Calculated properties

Ga5In2Sb7 (I-4m2, #119), Zn substituting for Ga (ZnGa) (site 1 of 3), substituted fraction x = 1/10 by SOGGA => substitution energy E_sub 0.42 eV
TaW4Ir5 (P4/mmm) by PBEsol => bulk modulus B0 350 GPa
Pd10Mn (C2/m, #12), (100) face, 13.4 Å thick film by PBEsol => average DOS within approximately ±0.2 eV of the Fermi level 1.589 states/eV per atom, near-EF spin polarization 7.08 %, maximum site-projected spin moment 3.854 μ_B
fergusonite lutetium niobate, In substituting for Nb (InNb), substituted fraction x = 1/4 by r²SCAN-L => total spin moment ms of the cell 2 μ_B, maximum site-projected spin moment 0.422 μ_B
BaSr3Mg4Ag4 (Amm2) by LDA (remark: doubtful: it includes the strain energy of another functional's geometry) => ΔEf -0.19 eV atom⁻¹
TaNi5 (C2/m) by HSE06 (remark: doubtful: it includes the strain energy of another functional's geometry) => ΔEf -0.12 eV atom⁻¹
Mo3TiS6Se2 (Pm, #6), neutral vacancy on the Mo sublattice (VMo) (site 3 of 3), 24-atom host supercell, chemical potentials taken from the elemental phases by r²SCAN+rVV10 (remark: doubtful: the cell, or its vacuum, may be too small for this result) => formation energy 6.12 eV
OsHCl6 (C2/m, #12), Mn substituting for Os (MnOs), substituted fraction x = 1/4 by SCAN+rVV10 (remark: doubtful: it includes the strain energy of another functional's geometry) => substitution energy E_sub -1.96 eV
TaHf3S7Se (P3m1, #156), neutral vacancy on the S sublattice (VS) (site 4 of 7), 36-atom supercell by r²SCAN+D3(BJ) => average outward movement of the atoms coordinating the defect site 0.406 Å, maximum displacement of a host atom from its unrelaxed position 0.435 Å
ZrAgCsF6 (P312, #149), neutral F interstitial (F_i), 27-atom supercell by LDA => calculated width of the largest electronic gap close to EF 2.889 eV, calculated energy of the lowest unoccupied state relative to the highest occupied state 0.460 eV
Bi5S7 (C2/m, #12), neutral vacancy on the Bi sublattice (VBi) (site 1 of 3), 36-atom supercell by SG4 => average DOS within approximately ±0.4 eV of the Fermi level 0.021 states/eV per atom
InRhCu10 (Cm) by PET-OMAD-S (machine-learned potential) => average volume per atom 12.3 Å3/atom